Calculated properties

Crystal  Symmetry  Case  Functional  Remark  Result
α-germanium  -  C_Ge–As_Ge center, at the measured lattice, charge -1, C3v symmetry, local vibrational mode: the only one, 2-fold degenerate  r2SCAN meta-GGA  the cell may be too small; may depend on the cell's size and k-points  ν_harm 666 cm^-1; ω_harm (¹²C → ¹³C at the defect's C) 642 cm^-1
a-InGaO (In:Ga = 1:2)  -  O atom (bonded to 3 Ga; 3.31 Å from the defect) at interstitial H (charge -1; as H on metal; nearest metals Ga at 1.5 Å, In at 2.7 Å, Ga at 2.8 Å, Ga at 3.5 Å and Ga at 3.6 Å)  LAK on r2SCAN geometries  such values missed their lab check; a learned potential made the glass; usually not the lowest form at this charge; includes a lasting rearrangement of the glass  ¹⁷O quadrupole coupling C_Q (eQV_zz/h) 4.63 MHz
initially bare W(100), after adsorbing 30.0 F per nm²  -  reaction HF(g) → F(surface) + 1/2 H2(g), 0.80 nm² cell  RPBE//r2SCAN+rVV10  r2SCAN+rVV10 missed its lab check; a rebuilt layer, which a real surface needn't reach; r2SCAN+rVV10's magnetism here may be an artefact  mean energy of reaction for building up this coverage from zero -0.58 eV
cubic yttria  Ia-3  Cu_Y, yttrium site having 6 oxygen neighbours, mean distance 2.28 Å, excess of spin-up over spin-down worth 1 μB at charge +1 and 2 μB at charge 0, charge 0 relaxed to a metastable form  HSE06 hybrid DFT  such barriers missed their lab check, and real ones can be far lower  Marcus barrier for electron capture in charge state +1 2.41 eV
reaction Ir(MeCp)(cod)* + O* → Ir(cyclo[CCH2CH2CHCHCH2CH2CH])(MeCp)* + OH* on Ir(100)  -  cod: 1,5-cyclooctadiene  harmonic transition-state theory on r2SCAN+rVV10//rev-vdW-DF2  the same calculation in rev-vdW-DF2 missed its lab check on barriers; an adsorbate's ring lies on the surface, and has nearly left its metal; a lower path, on which other bonds change too, may exist  300 °C reverse rate constant per site at unit coverages, log10(k/s⁻¹) -24.1
otherwise hydrogen-covered silicon (111) face  -  loss peak (mostly the Si-H stretch of SiH bonded to three Si) in the infrared difference spectrum (after less before, reacting groups only, field normal to the surface, 20 cm-1 line width) of the step SiHCl3(g) → SiHCl2* + Cl* (at two neighbouring top atoms (bare Si and bare Si)), cell covering 1.2 square nanometres  r2SCAN+rVV10  not checked against measurements; the product may have lower forms  IR band strength lost per cell, taken as that of one line with the same peak amplitude 28 km/mol
second transition state in the aqueous cleavage of the Si-C bond of SiF3-CH2SiH3 (a cluster model of SiC or SiCO) by two HF  -  3 further explicit waters, etchant at 1 mol/L, its parts already together, associative path; at this point: Si-F forms, Si-C breaks and H transfer  B3LYP-D4/C-PCM  -  length of the Si–C bond to the leaving group 1.981 Å; magnitude of the imaginary frequency ν‡ 863 cm^-1; d(Si–F) of the forming bond 2.869 Å; bond angle between the attacking and departing groups 61 °
Ru2Al3  I4/mmm  Y migration by the vacancy mechanism, on Ru's site, paired with a vacancy of Ru  RPBE on r2SCAN geometries  the same calculation in r2SCAN missed its lab check; an upper bound  Ea for diffusion at constant cv 2.24 eV
(0001)-oriented wurtzite-type AlN between Ru(0001) electrodes at zero bias  -  8 cation planes thick, hcp Ru strained to fit the film, abrupt single-domain model, with 1 N added for each outermost cation at its top interface, polarized toward the top interface  TASK on r2SCAN+rVV10 geometries  the same calculation in HSE06 missed its lab check  electron injection barrier at the electrode from which the polarization points away 3.99 eV; n-type Schottky barrier with polarisation pointing towards the interface 4.13 eV; p-type SBH (polarization away from the interface) 2.02 eV; hole Schottky barrier height with polarization pointing toward the interface 1.88 eV
Mo-on-Mo(111) thermal ALD with (C5H5)Mo(CO)2NO dosed before HCOOH in each cycle  -  doses: 10 Pa for 2 s then 100 Pa for 10 s, with 5 s purges  a mean-field microkinetic model on optB88-vdW//rev-vdW-DF2 (worse than guessing on published processes)  this model missed its lab check; the precursor already loosens a ligand as it lands; the model has no sink for the precursor's carbon, so any that stays limits growth; saturation is unsure, as dense layers rebuild the surface; self-limited growth, with solid MoO2 favoured  net Mo deposition per ALD cycle at 200 °C 0.91 atoms/nm²
C3≡Si• dangling bond near the Al2O3/4H-SiC(0001) interface  -  0.8 Å into the 4H-SiC from interface 1, the Si face, (0001), of 4H-SiC against Al2O3, total charge 0, reaction: Si• + NH3 → Si-NH2 + H  HSE06 hybrid DFT  one path at one site in one model; an end point may not be fully relaxed; more than one step, with one saddle converged; the path dips below its start; not checked against measurements  forward reaction barrier 0.73 eV
a-InZnO (In:Zn = 1:2)  -  O atom (bonded to 1 In and 3 Zn; 3.98 Å from the defect) at interstitial H (charge +1; as a hydroxyl; nearest metals Zn at 2.3 Å, Zn at 2.4 Å, Zn at 2.5 Å, In at 2.6 Å and Zn at 2.7 Å)  LAK on r2SCAN geometries  such values missed their lab check; a learned potential made the glass; includes a lasting rearrangement of the glass  ¹⁷O quadrupole coupling C_Q (eQV_zz/h) -1.51 MHz
amorphous In-Ga-Zn oxide (In:Ga:Zn = 3:2:1)  -  O atom (bonded to 4 In; 2.54 Å from the defect) at an O vacancy (charge +2; the missing O was bonded to 4 In; nearest metals In at 2.3 Å, In at 2.5 Å, In at 2.6 Å, In at 2.9 Å and In at 3.2 Å)  HSE06 on r2SCAN geometries  such values missed their lab check; a learned potential made the glass  ¹⁷O quadrupole coupling C_Q (eQV_zz/h) -1.29 MHz
SiI3CH3(ads) → CH3(ads) + SiI3(ads) on C54-TiSi2(131), Si/Ti-terminated, Miller indices referred to axes a < b < c  -  -  harmonic transition-state theory on RPBE//rev-vdW-DF2  an adsorbate has partly split; it probably has a faster way to split; only an estimate, as no saddle converged  log10 of the forward rate constant in s⁻¹ at 200 °C 5.8; log10 of the forward rate constant in s⁻¹ at 300 °C 7.0; log10 of the forward rate constant in s⁻¹ at 400 °C 7.8
amorphous HfO2 with 6.7 OH per nm²  -  surface O atom (bonded to Hf, and to Si of the adsorbate; accepting an H bond from O; level with the adsorbate-free surface's top heavy atom) beside reacted SiMe2Cl2 (split into C2H6ClSi (on O) and Cl (on Hf)), coverage 0.84 per nm²  HSE06 ΔSCF on r2SCAN+rVV10 geometries  its lab check passed, but had no case like this; one small patch, and a learned potential made the glass; other products may be lower  O 1s binding energy (referenced to the vacuum level of the adsorbate-free surface, calibrated to one measured line) 535.53 eV; binding energy offset of the oxygen 1s photoemission peak from the substrate's own peak 1.18 eV
aqueous-phase reaction of two molecules of HF with the low-k SiCOH model cluster Si(CH3)2(OH)–OSiH3 that breaks the Si–O bond  -  direct reaction with 1 molar preassociated etchant, no adduct formed, 3 added explicit waters, not the lowest path identified  LC-ωPBE-D3(BJ)/SMD//B3LYP-D4  this method missed its lab check  Δ‡G at 25 °C (greatest increase from the reactants or any preceding local minimum) 81.7 kJ mol⁻¹